Calculated properties

When neutral interstitial zinc (Zn(i)) in monoclinic AlCa6Zn [C2/m] (32-atom cell) is calculated with HSE12s, the N(E) within ~0.4 eV of E_F is 0.645 states/eV per atom.
When S substituting for Te (site 5 of 5) in HfTi4Te10 [P-3m1] (1 in 30) is calculated with HSE06+D3(BJ), the N(E) within ~0.4 eV of E_F is 0.315 states/eV per atom.
We ran DFT (r2SCAN) on substitutional gallium on the tantalum site (GaTa) in trigonal B2Ta [P-3m1] (1 in 18) and found that its N(E) within ~0.4 eV of E_F is 0.307 states/eV per atom.
When a neutral gallium monovacancy (VGa) (next to 3 Al and 9 Ga) in hexagonal AgAlGa3 [P63mc] (40-atom cell) is calculated with DFT (r2SCAN), the N(E) within ~0.4 eV of E_F is 0.330 states/eV per atom.